First-principles data

compound; space group; method; result
Ti2AlC; R-3m; DFT (r2SCAN); "root-mean-square displacement of Ti along one axis at 0 K 0.038 angstrom; root-mean-square displacement of Al along one axis at 0 K 0.057 angstrom; root-mean-square displacement of C along one axis at 0 K 0.051 angstrom"
LaAuOSe; Cmme, #67; DFT (r2SCAN); "root-mean-square displacement of La along one axis at 0 K 0.034 angstrom; root-mean-square displacement of Au along one axis at 0 K 0.039 angstrom; root-mean-square displacement of O along one axis at 0 K 0.058 angstrom; root-mean-square displacement of Se along one axis at 0 K 0.044 angstrom"
Mn5CrO8; C2/m, #12; r2SCAN+U; "root-mean-square displacement of Mn along one axis at 0 K 0.040 angstrom; root-mean-square displacement of Cr along one axis at 0 K 0.037 angstrom; root-mean-square displacement of O along one axis at 0 K 0.054 angstrom"
Ba3MnUS6; R-3c, #167; r2SCAN+rVV10; "root-mean-square displacement of Ba along one axis at 0 K 0.039 angstrom; root-mean-square displacement of Mn along one axis at 0 K 0.050 angstrom; root-mean-square displacement of U along one axis at 0 K 0.030 angstrom; root-mean-square displacement of S along one axis at 0 K 0.054 angstrom"
ThO2; Fm-3m; DFT (r2SCAN); "root-mean-square displacement of Th along one axis at 0 K 0.025 angstrom; root-mean-square displacement of O along one axis at 0 K 0.055 angstrom"
SnGeO4; Cmmm, #65; DFT (r2SCAN); "root-mean-square displacement of Sn along one axis at 0 K 0.029 angstrom; root-mean-square displacement of Ge along one axis at 0 K 0.033 angstrom; root-mean-square displacement of O along one axis at 0 K 0.052 angstrom"
α-Ni2P2O7; -; r2SCAN+U; "root-mean-square displacement of Ni along one axis at 0 K 0.040 angstrom; root-mean-square displacement of P along one axis at 0 K 0.038 angstrom; root-mean-square displacement of O along one axis at 0 K 0.056 angstrom"
Ruddlesden-Popper Sr2TiO4; -; DFT (r2SCAN); "root-mean-square displacement of Sr along one axis at 0 K 0.040 angstrom; root-mean-square displacement of Ti along one axis at 0 K 0.038 angstrom; root-mean-square displacement of O along one axis at 0 K 0.060 angstrom"
U2(C2O4)F6·2H2O; C2/c, #15; r2SCAN+U; "root-mean-square displacement of U along one axis at 0 K 0.028 angstrom; root-mean-square displacement of H along one axis at 0 K 0.144 angstrom; root-mean-square displacement of C along one axis at 0 K 0.055 angstrom; root-mean-square displacement of O along one axis at 0 K 0.066 angstrom; root-mean-square displacement of F along one axis at 0 K 0.064 angstrom"
podlesnoite (BaCa2(CO3)2F2); -; DFT (r2SCAN); "root-mean-square displacement of Ba along one axis at 0 K 0.039 angstrom; root-mean-square displacement of Ca along one axis at 0 K 0.047 angstrom; root-mean-square displacement of C along one axis at 0 K 0.052 angstrom; root-mean-square displacement of O along one axis at 0 K 0.062 angstrom; root-mean-square displacement of F along one axis at 0 K 0.066 angstrom"
CoGe(BO3)2; R-3, #148; r2SCAN+U; "root-mean-square displacement of Co along one axis at 0 K 0.039 angstrom; root-mean-square displacement of Ge along one axis at 0 K 0.032 angstrom; root-mean-square displacement of B along one axis at 0 K 0.049 angstrom; root-mean-square displacement of O along one axis at 0 K 0.050 angstrom"
Mg2Sn2AsP3; C2; r2SCAN+rVV10; "root-mean-square displacement of Mg along one axis at 0 K 0.061 angstrom; root-mean-square displacement of Sn along one axis at 0 K 0.039 angstrom; root-mean-square displacement of As along one axis at 0 K 0.044 angstrom; root-mean-square displacement of P along one axis at 0 K 0.052 angstrom"
CuCl; Pa-3, #205; DFT (r2SCAN); "root-mean-square displacement of Cu along one axis at 0 K 0.057 angstrom; root-mean-square displacement of Cl along one axis at 0 K 0.056 angstrom"
MgV4S8; F-43m, #216; DFT (r2SCAN); "root-mean-square displacement of Mg along one axis at 0 K 0.055 angstrom; root-mean-square displacement of V along one axis at 0 K 0.043 angstrom; root-mean-square displacement of S along one axis at 0 K 0.049 angstrom"
BaLa2Se4; Pnma, #62; r2SCAN+rVV10; "root-mean-square displacement of Ba along one axis at 0 K 0.040 angstrom; root-mean-square displacement of La along one axis at 0 K 0.037 angstrom; root-mean-square displacement of Se along one axis at 0 K 0.045 angstrom"
X1-La2SiO5; -; DFT (r2SCAN); "root-mean-square displacement of La along one axis at 0 K 0.033 angstrom; root-mean-square displacement of Si along one axis at 0 K 0.041 angstrom; root-mean-square displacement of O along one axis at 0 K 0.059 angstrom"
double perovskite Mn2FeSbO6; -; r2SCAN+U; "root-mean-square displacement of Mn along one axis at 0 K 0.045 angstrom; root-mean-square displacement of Fe along one axis at 0 K 0.039 angstrom; root-mean-square displacement of Sb along one axis at 0 K 0.028 angstrom; root-mean-square displacement of O along one axis at 0 K 0.057 angstrom"
rock-salt CsCl; Fm-3m; r2SCAN+rVV10; "root-mean-square displacement of Cs along one axis at 0 K 0.053 angstrom; root-mean-square displacement of Cl along one axis at 0 K 0.072 angstrom"
SrInAlTe4; P4/nbm, #125; r2SCAN+rVV10; "root-mean-square displacement of Sr along one axis at 0 K 0.050 angstrom; root-mean-square displacement of In along one axis at 0 K 0.043 angstrom; root-mean-square displacement of Al along one axis at 0 K 0.055 angstrom; root-mean-square displacement of Te along one axis at 0 K 0.042 angstrom"
Ba2SrAl2As4; C2/m, #12; r2SCAN+rVV10; "root-mean-square displacement of Ba along one axis at 0 K 0.042 angstrom; root-mean-square displacement of Sr along one axis at 0 K 0.042 angstrom; root-mean-square displacement of Al along one axis at 0 K 0.054 angstrom; root-mean-square displacement of As along one axis at 0 K 0.043 angstrom"
MnPSe3; R-3, #148; r2SCAN+rVV10; "root-mean-square displacement of Mn along one axis at 0 K 0.054 angstrom; root-mean-square displacement of P along one axis at 0 K 0.047 angstrom; root-mean-square displacement of Se along one axis at 0 K 0.045 angstrom"
Y2ZnO4; C2/m; DFT (r2SCAN); "root-mean-square displacement of Y along one axis at 0 K 0.035 angstrom; root-mean-square displacement of Zn along one axis at 0 K 0.050 angstrom; root-mean-square displacement of O along one axis at 0 K 0.056 angstrom"
RbCr5S8; C2/m; DFT (r2SCAN); "root-mean-square displacement of Rb along one axis at 0 K 0.058 angstrom; root-mean-square displacement of Cr along one axis at 0 K 0.042 angstrom; root-mean-square displacement of S along one axis at 0 K 0.048 angstrom"
La2WN4; Fddd, #70; DFT (r2SCAN); "root-mean-square displacement of La along one axis at 0 K 0.034 angstrom; root-mean-square displacement of W along one axis at 0 K 0.028 angstrom; root-mean-square displacement of N along one axis at 0 K 0.059 angstrom"
MgMnSe2; P-4m2; r2SCAN+rVV10; "root-mean-square displacement of Mg along one axis at 0 K 0.061 angstrom; root-mean-square displacement of Mn along one axis at 0 K 0.052 angstrom; root-mean-square displacement of Se along one axis at 0 K 0.047 angstrom"
Sr3Ga4O9; P-1; DFT (r2SCAN); "root-mean-square displacement of Sr along one axis at 0 K 0.041 angstrom; root-mean-square displacement of Ga along one axis at 0 K 0.039 angstrom; root-mean-square displacement of O along one axis at 0 K 0.060 angstrom"
LaZnAl11O19; P63mc, #186; DFT (r2SCAN); "root-mean-square displacement of La along one axis at 0 K 0.034 angstrom; root-mean-square displacement of Zn along one axis at 0 K 0.037 angstrom; root-mean-square displacement of Al along one axis at 0 K 0.041 angstrom; root-mean-square displacement of O along one axis at 0 K 0.049 angstrom"
Mn2GeSe4; I-42m, #121; r2SCAN+rVV10; "root-mean-square displacement of Mn along one axis at 0 K 0.052 angstrom; root-mean-square displacement of Ge along one axis at 0 K 0.044 angstrom; root-mean-square displacement of Se along one axis at 0 K 0.048 angstrom"
NdHo3S6; P21/m, #11; DFT (r2SCAN); "root-mean-square displacement of Nd along one axis at 0 K 0.035 angstrom; root-mean-square displacement of Ho along one axis at 0 K 0.034 angstrom; root-mean-square displacement of S along one axis at 0 K 0.050 angstrom"
wurtz-stannite Li2CdGeO4; -; DFT (r2SCAN); "root-mean-square displacement of Li along one axis at 0 K 0.079 angstrom; root-mean-square displacement of Cd along one axis at 0 K 0.041 angstrom; root-mean-square displacement of Ge along one axis at 0 K 0.037 angstrom; root-mean-square displacement of O along one axis at 0 K 0.057 angstrom"
scrutinyite-type SnO2; -; DFT (r2SCAN); "root-mean-square displacement of Sn along one axis at 0 K 0.029 angstrom; root-mean-square displacement of O along one axis at 0 K 0.052 angstrom"
Sr2MnGaO5; Ima2; r2SCAN+U; "root-mean-square displacement of Sr along one axis at 0 K 0.039 angstrom; root-mean-square displacement of Mn along one axis at 0 K 0.040 angstrom; root-mean-square displacement of Ga along one axis at 0 K 0.038 angstrom; root-mean-square displacement of O along one axis at 0 K 0.058 angstrom"